DFT results

When rock-salt SnTe [Fm-3m] is calculated with PET-MAD-S 1.6 (machine-learned potential), the longitudinal speed of sound in a polycrystal is 3.210 km/s, the transverse speed of sound in a polycrystal is 1.788 km/s and the elastic Debye temperature is 185.7 K. As measured, it has a longitudinal speed of sound of 3.23 km/s (298 K), a transverse speed of sound of 1.75 km/s (ultrasonic pulse echo) and a Debye temperature of 139 K (high-temperature constant value).
We ran DFT (PBE) on tetragonal Cd₂MgZnTe₄ [#82] and found that its longitudinal speed of sound in a polycrystal is 3.350 km/s, its transverse speed of sound in a polycrystal is 1.714 km/s and its elastic Debye temperature is 176.4 K.
When cubic Sr₄H₃F₅ [#215] is calculated with r2SCAN meta-GGA, the longitudinal speed of sound in a polycrystal is 5.233 km/s, the transverse speed of sound in a polycrystal is 2.955 km/s and the elastic Debye temperature is 385.6 K.
When zinc blende InP [#216] is calculated with PET-MAD-S 1.6 (machine-learned potential), the longitudinal speed of sound in a polycrystal is 4.706 km/s, the transverse speed of sound in a polycrystal is 2.518 km/s and the elastic Debye temperature is 283.6 K. In experiments on it, the longitudinal speed of sound is 5.13 km/s (zincblende, 300 K), the transverse speed of sound is 3.1 km/s and the Debye temperature is 420 K (zincblende, 273 K, calorimetric).
We ran DFT-LDA on Cd3ZnTe2S2 [Cmm2] and found that its longitudinal speed of sound in a polycrystal is 3.885 km/s, its transverse speed of sound in a polycrystal is 1.675 km/s and its elastic Debye temperature is 189.2 K.
When In4GaB3Al2Sb10 [C2] is calculated with PET-OMat-S (machine-learned potential), the longitudinal speed of sound in a polycrystal is 4.030 km/s, the transverse speed of sound in a polycrystal is 2.247 km/s and the elastic Debye temperature is 244.1 K.
We ran PET-MAD-S 1.6+D3(BJ) (machine-learned potential) on cubic Al₄As₃P [#215] and found that its longitudinal speed of sound in a polycrystal is 6.109 km/s, its transverse speed of sound in a polycrystal is 3.489 km/s and its elastic Debye temperature is 412.1 K.
When trigonal Ru₃Al₂Si [#164] is calculated with DFT (PBEsol), the longitudinal speed of sound in a polycrystal is 7.031 km/s, the transverse speed of sound in a polycrystal is 3.900 km/s and the elastic Debye temperature is 553.0 K.
We ran DFT (PBEsol) on zinc-blende GaSb [F-43m] (remark: doubtful: the k-mesh, or the interpolation on it, may be too coarse) and found that its longitudinal speed of sound in a polycrystal is 3.878 km/s, its transverse speed of sound in a polycrystal is 2.202 km/s and its elastic Debye temperature is 238.5 K. Measurements on GaSb (F-43m) find a longitudinal speed of sound of 4.3 km/s, a transverse speed of sound of 2.52 km/s and a Debye temperature of 269 K (zincblende, calorimetric, low-temperature limit).
When orthorhombic GaAl₃SbAs₃ [#38] is calculated with DFT (PBEsol), the longitudinal speed of sound in a polycrystal is 5.149 km/s, the transverse speed of sound in a polycrystal is 2.903 km/s and the elastic Debye temperature is 331.4 K.
We ran DFT (PBEsol) on Hf3ZrO8 [P1] and found that its longitudinal speed of sound in a polycrystal is 6.232 km/s, its transverse speed of sound in a polycrystal is 3.435 km/s and its elastic Debye temperature is 511.4 K.
When cubic MnZn₃S₄ [#221] is calculated with DFT-LDA, the longitudinal speed of sound in a polycrystal is 5.724 km/s, the transverse speed of sound in a polycrystal is 3.183 km/s and the elastic Debye temperature is 425.9 K.
We ran MACE-MPA-0 (machine-learned potential) on cubic CsKSnCl₆ [#216] and found that its longitudinal speed of sound in a polycrystal is 2.189 km/s, its transverse speed of sound in a polycrystal is 1.282 km/s and its elastic Debye temperature is 132.9 K.
We ran DFT (PBE) on cubic RuGe [#221] and found that its longitudinal speed of sound in a polycrystal is 5.429 km/s, its transverse speed of sound in a polycrystal is 2.609 km/s and its elastic Debye temperature is 362.3 K.
When Ga2AlInAsSb3 [Cm] is calculated with PET-OMat-S (machine-learned potential), the longitudinal speed of sound in a polycrystal is 3.997 km/s, the transverse speed of sound in a polycrystal is 2.264 km/s and the elastic Debye temperature is 241.6 K.
We ran DFT (PBE) on cubic AgLiS [#216] and found that its longitudinal speed of sound in a polycrystal is 4.181 km/s, its transverse speed of sound in a polycrystal is 2.066 km/s and its elastic Debye temperature is 262.8 K.
We ran DFT (PBE) on 3C-SiC and found that its longitudinal speed of sound in a polycrystal is 12.13 km/s, its transverse speed of sound in a polycrystal is 7.756 km/s and its elastic Debye temperature is 1160 K. In experiments on it, the longitudinal speed of sound is 11.2 km/s (cubic) and the Debye temperature is 1200 K (3C, quoted as acoustic-phonon Debye temperature, approximate). In experiments on SiC (phase not stated), the transverse speed of sound is 7.3 km/s.
When zinc blende CdSe [#216] is calculated with DFT (PBE), the longitudinal speed of sound in a polycrystal is 3.506 km/s, the transverse speed of sound in a polycrystal is 1.690 km/s and the elastic Debye temperature is 182.9 K. In the lab, CdSe (P63mc) shows a longitudinal speed of sound of 3.86 km/s (single crystal, 300 K, piezoelectrically active mode), a transverse speed of sound of 1.59 km/s and a Debye temperature of 180 K.
We ran SevenNet-l3i5 (machine-learned potential) on orthorhombic AlIn₅As₄Sb₂ [#21] and found that its longitudinal speed of sound in a polycrystal is 3.723 km/s, its transverse speed of sound in a polycrystal is 1.903 km/s and its elastic Debye temperature is 202.7 K.
When monoclinic In₂Ga₂AsPSb₂ [#8] is calculated with PET-MAD-S 1.6 (machine-learned potential), the longitudinal speed of sound in a polycrystal is 4.069 km/s, the transverse speed of sound in a polycrystal is 2.250 km/s and the elastic Debye temperature is 245.8 K.
We ran GFN1-xTB (tight binding) on rhombohedral GeC₃Si₁₂ [#146] and found that its longitudinal speed of sound in a polycrystal is 7.500 km/s, its transverse speed of sound in a polycrystal is 3.641 km/s and its elastic Debye temperature is 483.4 K.
When antifluorite K₂Se is calculated with PET-OMat-S+D3(BJ) (machine-learned potential), the longitudinal speed of sound in a polycrystal is 3.489 km/s, the transverse speed of sound in a polycrystal is 1.660 km/s and the elastic Debye temperature is 167.1 K.
We ran DFT-LDA on MnFe3 [Pm-3m] (remark: doubtful) and found that its longitudinal speed of sound in a polycrystal is 7.840 km/s, its transverse speed of sound in a polycrystal is 4.361 km/s and its elastic Debye temperature is 677.4 K.
We ran SevenNet-0 (machine-learned potential) on cubic RbHgF₃ [#221] and found that its longitudinal speed of sound in a polycrystal is 3.345 km/s, its transverse speed of sound in a polycrystal is 1.590 km/s and its elastic Debye temperature is 196.6 K.